DFT results

Formula	Space group	Case	Functional	Remark	Magnetization M [Bohr magnetons per atom]
MnFeCo2Ni4	P-4m2	-	RPBE	-	1.46
Ti2Pb3C3Sn2	P3m1	-	PBEsol	-	0.24
MnNBr	P-6m2	under 3 GPa pressure	LDA	not the ground state	1.33
Cs2CuO2	I4/mmm	-	PBE	-	0.20